Computed values

At the DFT-r2SCAN level, an O atom (bonded to 3 In and 1 Zn; 3.80 Å from the defect) at an O vacancy (charge 0; the missing O was bonded to 2 In and 2 Zn; nearest metals In at 1.6 Å, Zn at 1.8 Å, In at 2.3 Å, Zn at 2.5 Å and Zn at 3.4 Å) in amorphous oxide with a metal composition of In:Ga:Zn = 2:1:3 (remark: such values missed their lab check; a learned potential made the glass) shows a quadrupole coupling C_Q of ¹⁷O of 2.21 MHz and a field-gradient asymmetry η of 0.30. At the DFT-HSE06 level, a tungsten dopant on a hafnium site adjacent to an oxygen-site vacancy in ordered Hf$_{0.5}$Zr$_{0.5}$O$_2$ (Pc, no. 7) (ordered phase of the alloy, minimum-energy defect configuration at each q) (remark: an unsure charge correction; not checked against measurements) shows a relaxation volume (charge +4, Fermi level at the valence band top) of 1.2 Å³ and a relaxation volume (charge +4, Fermi level at the conduction band bottom) of 8.2 Å³. At the LAK on r²SCAN geometries level, an O atom (neighbours Ga at 1.95 Å (which has 5 O), Ga at 2.10 Å (5 O), In at 2.14 Å (5 O), In at 2.17 Å (6 O); 2.45 Å from the defect) at an O vacancy (charge 0; the missing O was bonded to 1 In, 2 Ga and 1 Zn; nearest metals Ga at 1.5 Å, Zn at 1.7 Å, Ga at 2.3 Å, In at 2.3 Å and Ga at 3.5 Å) in amorphous In-Ga-Zn oxide (In:Ga:Zn = 1:4:1) (remark: such values missed their lab check; a learned potential made the glass) shows a quadrupole coupling C_Q of ¹⁷O of -2.12 MHz and a field-gradient asymmetry η of 0.52. At the HSE06 on r²SCAN geometries level, an O atom (bonded to 2 In and 1 Ga; to 1 In and 2 Ga without the defect; 1.95 Å from the defect) at an O vacancy (charge +2; the missing O was bonded to 4 In; nearest metals In at 2.1 Å, In at 2.2 Å, In at 2.2 Å, In at 2.2 Å and Ga at 3.4 Å) in a-InGaO (In:Ga = 1:1) (remark: such values missed their lab check; a learned potential made the glass) shows a quadrupole coupling C_Q of ¹⁷O of 5.19 MHz.